Simulation summary

Task: estimate the r2SCAN-L result for SiTe<sub>2</sub> (I4/mcm, tetragonal).
Answer: V/N 27 Å³ per atom

Q: What does GFN1-xTB (tight binding) give for SiC (P3m1, trigonal) (-1% biaxial strain in the (11-20) plane)?
A: The theoretical E<sub>g</sub> is 2.2 eV.
As measured, unstrained SiC (6H, P63mc) has a band gap of 2.9 eV (300 K, indirect).